First-principles data

When gaseous CrS3⁺ (doublet, rearranged, cation of: chromium trisulfide) is calculated with ωB97X-D3(BJ), the smallest Cr–S separation is 2.105 angstrom.